Calculated properties

trilead diarsenate (space group P2₁/c)
functional: r²SCAN
bulk modulus: 48 GPa

Zr2Sn (space group I4/mcm)
functional: r²SCAN
bulk modulus: 110 GPa

Sr₂Ni₅Ge₃ (space group R-3m)
functional: r²SCAN
bulk modulus: 90 GPa

TlPbZrTaO6 (space group R3m)
functional: r²SCAN
bulk modulus: 145 GPa